{"formula": "alpha-quartz SiO2", "sg": "P3221", "case": "F_O–P_Si pair, charge -1, spin 1/2, about C1 symmetry, nucleus: O with 1 Si at 1.61 Å and 1 P at 1.62 Å, 1.62 Å from the atom with the most spin", "xc": "HSE06", "remark": "this charge is never the stable one", "net p spin on the atom (in its PAW sphere) [electrons]": 0.008}
{"formula": "monoclinic HfO2", "sg": "P21/c", "case": "Fe_Hf, charge +2, spin 3, about C1 symmetry, nucleus: O with 1 Fe at 1.80 Å and 2 Hf at 2.16 to 2.18 Å, 1.8 Å from the atom with the most spin", "xc": "HSE06", "remark": "a lower, rearranged state exists", "net p spin on the atom (in its PAW sphere) [electrons]": 0.101}
{"formula": "β-Ga2O3", "case": "O_i, charge +1, spin 1/2, about C1 symmetry, nucleus: O with 1 O at 1.31 Å and 1 Ga at 2.00 Å, part of the defect and with the most spin", "xc": "HSE06", "net p spin on the atom (in its PAW sphere) [electrons]": 0.434}
{"formula": "alpha-Al2O3", "sg": "R-3c", "case": "vacancy of O next to a vacancy of O, charge -1, spin 1/2, about Ci symmetry, nucleus: O with 4 Al at 1.86 to 1.96 Å, 3.84 Å from the atom with the most spin, mean of 2 alike", "xc": "HSE06", "net p spin on the atom (in its PAW sphere) [electrons]": 0.005}
{"formula": "B1 MgO", "case": "V_Mg–V_Mg pair, charge -2, spin 1, about D2h symmetry, nucleus: O with 5 Mg at 2.01 to 2.06 Å, 3.16 Å from the atom with the most spin, mean of 4 alike", "xc": "HSE06", "net p spin on the atom (in its PAW sphere) [electrons]": 0.023}
{"formula": "sinoite (Si2N2O)", "case": "V_N, charge -2, spin 1/2, about C1 symmetry, nucleus: N with 3 Si at 1.70 to 1.80 Å, 3.88 Å from the atom with the most spin", "xc": "HSE06", "net p spin on the atom (in its PAW sphere) [electrons]": 0.018}
{"formula": "wurtzite ZnO", "sg": "P63mc", "case": "Cu_Zn–V_Zn pair, charge +1, spin 2, about C1 symmetry, nucleus: O with 1 Cu at 1.82 Å and 2 Zn at 1.95 Å, 1.82 Å from the atom with the most spin", "xc": "HSE06", "remark": "the ground state is unsure; sensitive to the k-mesh", "net p spin on the atom (in its PAW sphere) [electrons]": 0.350}
{"formula": "rutile TiO2", "case": "V_Ti, charge 0, spin 1, about C1 symmetry, nucleus: O with 1 O at 1.21 Å and 2 Ti at 2.41 to 2.61 Å, 1.21 Å from the atom with the most spin", "xc": "HSE06", "remark": "the state is in doubt", "net p spin on the atom (in its PAW sphere) [electrons]": 0.678}
{"formula": "HfSiO4", "sg": "I41/amd", "case": "vacancy of Hf, charge -3, spin 1/2, about Cs symmetry, nucleus: O with 1 Si at 1.63 Å and 2 Hf at 2.11 to 2.31 Å, 2.84 Å from the atom with the most spin, mean of 2 alike", "xc": "HSE06", "remark": "this charge is never the stable one", "net p spin on the atom (in its PAW sphere) [electrons]": 0.017}
{"formula": "beta-Si3N4", "sg": "P63/m", "case": "V_Si, charge 0, spin 1, about Cs symmetry, nucleus: N with 2 Si at 1.70 to 1.71 Å, with the most spin, mean of 2 alike", "xc": "HSE06", "net p spin on the atom (in its PAW sphere) [electrons]": 0.514}
{"formula": "monoclinic ZrO2", "sg": "P21/c", "case": "Cu_Zr, charge +1, spin 1, about C1 symmetry, nucleus: O with 3 Zr at 2.08 to 2.19 Å and 1 O at 2.30 Å, 4.96 Å from the atom with the most spin", "xc": "HSE06", "remark": "a lower, rearranged state exists", "net p spin on the atom (in its PAW sphere) [electrons]": 0.200}
{"formula": "monoclinic Hf1 O4 Zr1", "sg": "Pc", "case": "V_Hf–V_O pair, polar orthorhombic phase, Hf and Zr in alternate (001) planes, charge -3, spin 1/2, on the O site with 2 Hf and 1 Zr at a mean 2.11 Å, about C1 symmetry, nucleus: O with 1 Hf at 1.94 Å and 1 Zr at 1.99 Å, 3.07 Å from the atom with the most spin", "xc": "HSE06", "net p spin on the atom (in its PAW sphere) [electrons]": 0.006}
{"formula": "tetragonal rutile SnO2", "case": "F_O–V_Sn pair, charge -2, spin 1/2, about C1 symmetry, nucleus: O with 2 Sn at 2.07 to 2.10 Å, with the most spin", "xc": "HSE06", "net p spin on the atom (in its PAW sphere) [electrons]": 0.725}
{"formula": "tetragonal SrTiO3", "sg": "I4/mcm", "case": "V_O–V_Ti pair, charge -1, spin 1/2, on the O site with 4 Sr and 2 Ti at a mean 2.49 Å, about C1 symmetry, nucleus: O with 2 Ti at 1.89 to 2.05 Å and 2 Sr at 2.73 Å, 5.04 Å from the atom with the most spin", "xc": "HSE06", "remark": "this charge is never the stable one; some of the distortion may be the host's own", "net p spin on the atom (in its PAW sphere) [electrons]": 0.015}
{"formula": "monoclinic Ga1 In1 O4 Zn1", "sg": "P2/m", "case": "Ga_Zn–N_O pair, Ga and Zn ordered in rows, charge +1, spin 1/2, on the O site with 2 Ga and 2 Zn at a mean 2.03 Å, about Cs symmetry, nucleus: N with 3 Ga at 1.93 to 1.96 Å, part of the defect and with the most spin", "xc": "HSE06", "net p spin on the atom (in its PAW sphere) [electrons]": 0.556}
{"formula": "2H-AlN", "case": "V_N, charge 0, spin 1/2, about Cs symmetry, nucleus: N with 4 Al at 1.88 to 1.90 Å, 3.59 Å from the atom with the most spin, mean of 2 alike", "xc": "HSE06", "net p spin on the atom (in its PAW sphere) [electrons]": 0.013}
{"formula": "tetragonal GeO2", "case": "V_Ge–V_O pair, charge -1, spin 1/2, about Cs symmetry, nucleus: O with 2 Ge at 1.90 to 1.91 Å, with the most spin", "xc": "HSE06", "net p spin on the atom (in its PAW sphere) [electrons]": 0.713}
{"formula": "wurtzite GaN", "sg": "P63mc", "case": "Al_Ga–V_Ga pair, charge 0, spin 3/2, about Cs symmetry, nucleus: N with 3 Ga at 1.92 to 1.93 Å, with the most spin, mean of 2 alike", "xc": "HSE06", "net p spin on the atom (in its PAW sphere) [electrons]": 0.464}
{"formula": "bixbyite In2O3", "sg": "Ia-3", "case": "N on O's site next to Si on In's site, charge +1, spin 1/2, on the In site with 6 O at a mean 2.19 Å, about C1 symmetry, nucleus: O with 1 Si at 1.68 Å and 2 In at 2.44 to 2.45 Å, 2.86 Å from the atom with the most spin", "xc": "HSE06", "remark": "this charge is never the stable one", "net p spin on the atom (in its PAW sphere) [electrons]": 0.020}